Calculated properties

TiTa2SnO8 (space group P2/m), at 7.5 gigapascals by DFT (r2SCAN) -> density of states within about 0.4 eV of the Fermi level 0.292 states/eV per atom, spin polarisation near the Fermi level 46.96 %, largest spin moment on one atom 0.719 μB
KRbC2 (space group P-1) by hybrid DFT (HSE06) -> volume 27.9 Å³ per atom
B2 IrTi, at 8 gigapascals by AM05 (remark: doubtful) -> mean Fermi velocity 3.005 10⁵ m/s
Co2Pt2Rh3 (space group R3m) by MACE-MPA-0 (machine-learned potential) -> energy of formation 0.03 eV per atom
SnSb2Te4 (space group R-3m), +0.75% uniaxial strain parallel to [1-100] by GW (G0W0@r2SCAN) (remark: doubtful) -> calculated smallest direct gap 0.413 eV
Pb2MgI6 (space group C2/m) by hybrid DFT (HSE06) -> calculated band gap 3.29 eV
NiB4 (space group R-3m), (0001)-plane biaxial strain: -0.8% by DFT (r2SCAN) -> density of states within about 0.2 eV of the Fermi level 0.155 states/eV per atom, energy relative to the unstrained cell 1.201 meV/atom, mean in-plane stress, positive in tension -3.470 GPa
Hf2RuPdBi2 (space group I-42d) by HSE03 -> calculated smallest direct gap 0.542 eV
ScB4As5 (space group I-4) by GFN1-xTB (tight binding) -> calculated smallest direct gap 0.776 eV
ZnMg3S4 (space group P-43m) by WC (remark: doubtful: it includes the strain energy of another functional's geometry) -> energy of formation -1.27 eV per atom
Cr2CoGe (space group F-43m) by DFT (LDA) (remark: doubtful) -> volume 11.2 Å³ per atom
Pb3ZnSTe3 (space group R3m) by r2SCANh -> calculated smallest direct gap 1.904 eV, median energy of the optical transitions 4.425 eV